First-principles data

Crystal, Symmetry, System, Theory, Remark, Result
Mg4IrPtAl2, P-6m2, "+2% biaxial strain parallel to (0001), zero out-of-plane strain", HSEsol, -, density of states within about 0.2 eV of the Fermi energy 0.363 states/eV per atom
VMoCo8, P4/m, -, r2SCAN+rVV10, doubtful, density of states within about 0.2 eV of the Fermi energy 0.723 states/eV per atom; degree of spin polarisation around EF -57.78 %; max. atomic spin moment ms 1.730 μ_B